First-principles data

ZrPtSe2Te2, sheet / HSE06 (remark: doubtful) / valence band maximum below the vacuum level 5.2 eV
wurtzite CdTe (#186), (101̄0) facet, 12.1 Å film / PBE / valence band maximum below the vacuum level 5.3 eV [measured: CdTe (F-43m): ionisation energy 5.8 eV]
ordered In₀.₅Al₀.₅P₀.₅As₀.₅ (#9), (010) facet, 4.1 Å film / RPBE / valence band maximum below the vacuum level 5.3 eV
YSc₂AlN₄ (#12), (010) facet, 6.4 Å film / PBE / valence band maximum below the vacuum level 3.1 eV
wurtzite ZnTe, (101̄0) facet, 14.8 Å film / HSE06@PBE / valence band maximum below the vacuum level 5.6 eV [measured: ZnTe (F-43m): ionisation energy 5.79 eV]
SiO₂ (#33), (100) facet, 10.3 Å film / LAK / valence band maximum below the vacuum level 7.3 eV [measured: SiO2 (amorphous): ionisation energy 9.4 eV]
CuPN2 (I-42d), (110) surface, 7.7 Å film / PBE+D3(BJ) / valence band maximum below the vacuum level 5.6 eV
CsTlClI (#99), (110) facet, 3.4 Å film / r2SCAN+D3(BJ) / valence band maximum below the vacuum level 5.1 eV
yellow TlI, 2D sheet, 2 layers / HSE06@PBE / valence band maximum below the vacuum level 5.5 eV [measured: TlI (Cmcm): ionisation energy 5.6 eV (photoelectric emission)]
SrCu₂O₃ (#65), (100) facet, 7.8 Å film / PBEsol / valence band maximum below the vacuum level 4.3 eV
chalcopyrite ZnSnAs₂ (#122), (110) facet, 10.3 Å film / PBEsol / valence band maximum below the vacuum level 4.9 eV
GeBi₂Te₄, 2D sheet / PBE (remark: doubtful) / valence band maximum below the vacuum level 4.5 eV
ordered ZrS₀.₅SeTe₀.₅, 2D sheet / r2SCAN / valence band maximum below the vacuum level 5.4 eV
ordered InTe₀.₅Se₀.₅ (#31), 2D sheet, 1 layer / HSEsol / valence band maximum below the vacuum level 6.1 eV
In₅GaSe₆, 2D sheet / PBEsol (remark: doubtful) / valence band maximum below the vacuum level 6.0 eV
PbSnO₂ (#129), 2D sheet, 1 layer / LDA (remark: doubtful) / valence band maximum below the vacuum level 4.5 eV
chalcopyrite ZnGeP2 (I-42d), (110) surface, 7.8 Å film / PBE+D3(BJ) / valence band maximum below the vacuum level 5.3 eV
ordered AlP₀.₅As₀.₂₅Sb₀.₂₅ (#8), (010) facet, 6.1 Å film / PBE / valence band maximum below the vacuum level 5.3 eV
LiBiO₃ (#167), (112̄0) facet, 10.8 Å film / PBE / valence band maximum below the vacuum level 7.5 eV
ordered PtSe₀.₅S₀.₅Te, 2D sheet / PBEsol (remark: doubtful) / valence band maximum below the vacuum level 5.9 eV
ordered Ge₀.₈₇₅Si₀.₁₂₅ (#12), (001) facet, 8.0 Å film, hydrogen-capped / PBEsol / valence band maximum below the vacuum level 4.5 eV
InGaNSb (#156), (112̄0) facet, 7.8 Å film / vdW-DF-C09 / valence band maximum below the vacuum level 4.5 eV
HfO₂, (100)-oriented slab, about 12 Å thick, with S for the outermost O / PBEsol / valence band maximum below the vacuum level 6.5 eV
Bi₂InSbTe₆, neutral Sb antisite on the Te site (SbTe) (next to 1 Bi and 2 In) in a sheet, 20-atom cell / PBE0@PBE (remark: doubtful) / valence band maximum below the vacuum level 5.7 eV
ordered In₀.₅Ga₀.₅Se (#160), 2D sheet, 4 layers / r2SCAN+D3(BJ) (remark: doubtful) / valence band maximum below the vacuum level 5.9 eV
CdHgZnTe3 (Cm), (010) surface, 4.6 Å film / PBEsol / valence band maximum below the vacuum level 5.3 eV
AlBNSb (#156), (112̄0) facet, 6.8 Å film / r2SCAN / valence band maximum below the vacuum level 4.5 eV
TaNO (#12), (100) facet, 6.2 Å film / LDA / valence band maximum below the vacuum level 7.5 eV
Na3Cl2Br (I4/mmm), (110) surface, 11.4 Å film / WC / valence band maximum below the vacuum level 6.5 eV
cubic Mg₂Si, (110) facet, 11.2 Å film / PBEsol / valence band maximum below the vacuum level 4.0 eV
HfZrO4 (Pmmn), (010) surface, 7.2 Å film / PBE / valence band maximum below the vacuum level 5.9 eV
Sn₂GeS₂Se₄, neutral Sn antisite on the Se site (SnSe) (site 3 of 4) in a sheet, 27-atom cell / r2SCAN / valence band maximum below the vacuum level 4.9 eV